Calculated properties

Formula	Space group	Case	Method	Remark	Result
CuAu-ordered Ga<sub>0.5</sub>Al<sub>0.5</sub>As	P-4m2, #115	substitutional rhodium impurity at the gallium site (Rh<sub>Ga</sub>), an ordered alloy, with the pure elements as reservoirs	DFT-HSE06	a hybrid suits this metal reservoir poorly; not checked against measurements	formation energy with Fermi level at valence band top (charge -2) 4.45 eV
YF<sub>3</sub> (010)	-	reaction Y* + 3 F* + 3 Al(CH3)3(g) → Y vacancy + Y(CH3)3(g) + 3 AlF(CH3)2(g) at a top Y atom (originally bonded to 8 F), 1.66 nm² cell	RPBE//r2SCAN+rVV10	r2SCAN+rVV10 missed its lab check on which materials etch	overall reaction energy per atom removed 5.39 eV
pristine copper (111) substrate	-	N atom (bonded to 3 C, and to Cu of the surface) of intact adsorbed NMe3, coverage 1.14 per nm²	r2SCAN+rVV10	-	bond length N-C 1.47 Å; bond length N-Cu (to the surface) 2.19 Å; height above the adsorbate-free surface's top heavy atom 2.4 Å
amorphous Si3N4 with 4.3 NH2 and 4.3 NH per nm²	-	reaction [C2H3O2]* + Mo(C6H6)2 → [C2H3O2]Mo(C6H6)* + C6H6 at a full inhibitor layer of acetic acid (bound by AcOH + NH2* → C2H3O2* + NH3; 4.3 per nm²), less one molecule per cell,, 1.16 nm² cell	r2SCAN+rVV10	not checked against measurements; a structure isn't fully relaxed; from a constrained structure, not a true saddle; its edge-sharing tetrahedra may be unusually reactive; one patch of a glass that a learned potential made; the slab has a lower form; the true top may be higher	transition-state energy (relative to the separated reactants) -0.12 eV
amorphous HfO<sub>2</sub> surface bearing 6.7 OH groups per nm²	-	inhibitor layer of pyridine (bound by pyridine → pyridine*), 1.19 nm² cell	optB88-vdW//r2SCAN+rVV10	r2SCAN+rVV10 missed its lab check on layers' densities and losses; one more molecule would fit; one patch of a glass that a learned potential made; this layer may not form	saturation coverage (until sites run out or further molecules gain over 0.5 eV less than the first) 1.7 molecules per nm²
alpha-quartz silica	-	interstitial aluminum (Al<sub>i</sub>)	r2SCAN with HSE06 band edges	a lower state may be missing; an unsure finite-size correction	zero phonon line (electron capture at charge +3) 4.05 eV; relaxation energy (electron capture at charge +3) 1.63 eV; mean phonon energy (electron capture at charge +3) 41 meV; classical barrier to nonradiative capture (electron capture at charge +3) 0.89 eV; emission width at 300 K (electron capture at charge +3) 0.75 eV
a free-standing (110) film of 8 cation layers cut from tetragonal (P42/nmc) Hf0.5Zr0.5O2	-	indexed on a 3.6 × 3.6 × 5.2 Å cell, Hf and Zr in alternate planes, with 2 H2O taken up on each face per 26 Å² cell	PBEsol on r2SCAN+rVV10 geometries	the same calculation in r2SCAN+rVV10 missed its lab check; it may have no barrier to the lower form; only metastable	surface energy (mean of both faces, relative to the crystal and free H2O at 0 K) -0.31 J/m2; energy change from the bare film (per H2O taken up, negative if favorable) -1.670 eV
gas-phase electron-impact dissociative ionization e + CH3CHFCH3 → CH3CFCH3⁺ + H + 2e	-	parent molecule: 2-fluoropropane	B2GP-PLYP-D3(BJ)//ωB97X-D3(BJ)	this method's mean absolute error is over its lab check's limit	thermochemical threshold energy at 0 K 11.13 eV
fluorine substituting for oxygen in amorphous indium gallium zinc oxide (In:Ga:Zn = 5:1:3)	-	mean over sites	DD-PBE0	a learned potential made the glass; not checked against measurements; some sites trap no further electrons; some of its traps are shallow in r2SCAN, and may ionise in a larger cell	transition level below conduction band (+1/-1) -0.69 eV
indium nitride (InN)	-	substitutional germanium impurity at the indium site (Ge<sub>In</sub>), charge +1, no free-carrier scattering, 1e20 defects/cm³, averaged over directions	r2SCAN + T-matrix and Boltzmann transport	this method missed its lab check on dopants that give free carriers; the defect's scattering is probably a little low	lattice thermal conductivity at 300 K (with only the defect's force-constant change) 78.7 W/(m K)
gaseous SnOF2	-	name: difluorooxotin	ωB97M-V without VV10//ωB97X-D3(BJ)	not checked against measurements	mean static electronic polarizability 5.79 Å³
clean (0001) surface of ruthenium	-	reaction HfCp(NMe2)3 → Hf(C5H5)(NMe2)2* + NMe2* (HfCp(NMe2)3 = (cyclopentadienyl)tris(dimethylamido)hafnium) at a full inhibitor layer of methanesulfonic acid (bound by MeSO3H → CH3SO3* + ½ H2; 5.7 per nm²), less one molecule per cell,, 1.57 nm² cell	r2SCAN+rVV10	not checked against measurements; a structure isn't fully relaxed; from a constrained structure, not a true saddle; the inhibitors move aside, over an unknown barrier	transition-state energy (relative to the separated reactants) 3.57 eV; activation barrier (from the adsorbed state) 4.29 eV; shift of the transition-state energy by the inhibitor (inhibited less uninhibited surface, each at its best site) 6.05 eV
tetragonal (P42/nmc) HfO2 with La on 6.25% of the cation sites, Sc on 6.25% of the cation sites and compensating vacancies on 3.12% of the O sites	-	stress-free, one quasi-random Hf28La2Sc2O62 cell	r2SCAN+rVV10	the tetragonal cell is distorted, and is tetragonal only on average	mean Bader charge of La 2.15 e; mean Bader charge of Hf 2.73 e; mean Bader charge of Sc 2.12 e; mean Bader charge of O -1.37 e
amorphous Al<sub>2</sub>O<sub>3</sub> surface bearing 7.2 OH groups per nm²	-	reaction Mo(CO)6 → Mo(CO)5* + CO at a full inhibitor layer of 2,2,6,6-tetramethyl-3,5-heptanedione (enol) (bound by Hthd + OH* → C11H19O2* + H2O; 1.8 per nm²), less one molecule per cell,, 1.11 nm² cell	r2SCAN+rVV10	one patch of a glass that a learned potential made; the slab has a lower form	Bader charge of the reacting O atom at the transition state -1.35 e; Bader charge of the reacting Mo atom at the transition state 1.51 e; Bader charge of the reacting C atom at the transition state 1.14 e
monoclinic ZrO2	P21/c	interstitial O, charge +1, spin 1/2, about C1 symmetry, nucleus: Zr with 7 O at 2.07 to 2.27 Å, 3.25 Å from the atom with the most spin	DFT-HSE06	this charge is never the stable one; the isotropic part is numerically unsure by about 3 MHz; the isotropic part lacks core polarization	principal ⁹¹Zr hyperfine value (smallest in size) 2.23 MHz; principal ⁹¹Zr hyperfine value (middle in size) 3.22 MHz; principal ⁹¹Zr hyperfine value (largest in size) 3.29 MHz
thermal atomic layer deposition of rhodium from [Rh(C<sub>2</sub>H<sub>4</sub>)<sub>2</sub>(acac)] and H<sub>2</sub>O on the Rh(111) surface	-	doses: 10 Pa for 2 s then 100 Pa for 10 s, with 5 s purges, acac: acetylacetonate	a mean-field microkinetic model on r2SCAN+rVV10//rev-vdW-DF2 (worse than guessing on published processes)	this model missed its lab check; the model has no sink for the precursor's carbon, so any that stays limits growth; no sign that the precursor is stable; the slab's lower magnetic state isn't used	highest temperature of the ALD window (scanned from 50 to 400 °C) 400 °C